crystal	space group	theory	result
O84PbS12Te23	P1	r2SCAN+rVV10	density 4.69 g/cm³; energy above competing phases 29 meV/atom; cohesive energy 4.03 eV/atom
LiCuO2	I41/amd	r2SCAN+U	density 4.66 g/cm³; energy above competing phases 32 meV/atom
Ac2MoO6	I41/acd	DFT-r2SCAN	density 7.28 g/cm³; energy above competing phases -98 meV/atom; cohesive energy 6.47 eV/atom
Bi2CaPbTe5	P3m1	DFT-r2SCAN	density 6.75 g/cm³; energy above competing phases 185 meV/atom; cohesive energy 2.82 eV/atom; states at Fermi level 0.15 per eV per atom